First-principles data

Ni$_{7}$GaAs$_{2}$ (#139), (100) surface plane, 5.4 Å thin film | BEEF-vdW (remark: doubtful: the cells may differ in a second way, such as a distortion that only some of them made, so their differences needn't come from the stated change) | electronic DOS in a window of about ±0.2 eV centered on the Fermi energy 0.737 states/eV per atom
TaPt$_{2}$Ni (#59), (100) surface plane, 8.8 Å thin film | BLYP | electronic DOS in a window of about ±0.2 eV centered on the Fermi energy 0.620 states/eV per atom
Hf$_{3}$RhCo$_{2}$ (#65), (100) surface plane, 9.0 Å thin film | PBEsol | electronic DOS in a window of about ±0.2 eV centered on the Fermi energy 0.698 states/eV per atom
Ru3B (Cmcm), (110) surface, 8.0 Å film | optB88-vdW | electronic DOS in a window of about ±0.2 eV centered on the Fermi energy 1.093 states/eV per atom
Sc$_{2}$CrC$_{2}$ (#12), (001) surface plane, 16.5 Å thin film | r²SCAN | electronic DOS in a window of about ±0.2 eV centered on the Fermi energy 0.587 states/eV per atom
CuSn2 (Pnma), (001) surface, 5.9 Å film | r2SCAN+SOC | electronic DOS in a window of about ±0.2 eV centered on the Fermi energy 0.440 states/eV per atom
ZrTiPd (#129) | BEEF-vdW | electronic DOS in a window of about ±0.2 eV centered on the Fermi energy 0.936 states/eV per atom
Au$_{3}$Sn$_{2}$Sb$_{2}$ (#12), (110) surface plane, 4.0 Å thin film | r²SCAN (remark: doubtful) | electronic DOS in a window of about ±0.2 eV centered on the Fermi energy 0.451 states/eV per atom
Sc2Mo2C3 (C2/m), (001) surface, 10.3 Å film | TASK | electronic DOS in a window of about ±0.2 eV centered on the Fermi energy 0.503 states/eV per atom
YCu$_{4}$Al$_{2}$ (#139) | WC | electronic DOS in a window of about ±0.2 eV centered on the Fermi energy 0.385 states/eV per atom
Y$_{2}$PtIn (#123), (110) surface plane, 5.0 Å thin film | optB88-vdW | electronic DOS in a window of about ±0.2 eV centered on the Fermi energy 0.862 states/eV per atom
Ta$_{6}$Nb (#148) | HSE06 | electronic DOS in a window of about ±0.2 eV centered on the Fermi energy 1.170 states/eV per atom
ZrTaC$_{2}$ (#129), (101) surface plane, 9.1 Å thin film | PBEsol | electronic DOS in a window of about ±0.2 eV centered on the Fermi energy 0.263 states/eV per atom
ScTi$_{2}$N$_{2}$ (#71) | LDA | electronic DOS in a window of about ±0.2 eV centered on the Fermi energy 0.566 states/eV per atom
Pd6CuAs (I4/mmm), (100) surface, 10.1 Å film | optPBE-vdW | electronic DOS in a window of about ±0.2 eV centered on the Fermi energy 0.730 states/eV per atom
Ti$_{4}$C (#166), (10-11) surface plane, 5.1 Å thin film | r²SCAN | electronic DOS in a window of about ±0.2 eV centered on the Fermi energy 1.035 states/eV per atom